First-principles data

Crystal & Symmetry & Method & Volume [Å³/atom] \\
\hline
BaFeAs2 & Imm2 & r²SCAN & 24.5 \\